With rev-vdW-DF2, we obtain for an isolated W atom on 2×1-reconstructed Si(100) with each dimer atom capped by one F (not restricted to non-reactive adsorption) (remark: the same calculation in r2SCAN+rVV10 missed its lab check; it reacts with the surface, and a lower structure may well be missing) a binding energy against the free atom (positive if bound) of 4.96 eV.

With HSE06+D3(BJ)//r²SCAN+rVV10, we obtain for a single Ir adatom on α-cristobalite SiO2(101) with 4.9 single silanols per nm² (unreacted with the surface) (remark: the same calculation in r2SCAN+rVV10 missed its lab check; may include a change of the surface itself; rests on an intact structure that is metastable against reacting with the surface) a binding energy against the free atom (positive if bound) of 1.09 eV.

With RPBE, we obtain for a single Mo adatom on TiN(111), with a full layer of O in the places of the next N, and H on one O in three (adsorption only, no surface reaction) (remark: the same calculation in r2SCAN+rVV10 missed its lab check; rests on an intact structure that is metastable against reacting with the surface; an idealized termination) a binding energy against the free atom (positive if bound) of 1.15 eV.